Simulation summary

Ba1 Pt2 Zn9 [I4₁/amd] was studied in DFT (r2SCAN), where its density ρ equals 9.18 g/cm^3, its formation energy with respect to competing phases equals -7 meV/atom, its cohesive energy E_c equals 2.63 eV per atom and its density of states at the Fermi energy equals 0.47 per eV per atom.

Within hybrid DFT (HSE06), Ba17HgCr12S36 [P1] is found to have a density ρ of 4.56 g/cm^3 and a formation energy with respect to competing phases of 58 meV/atom.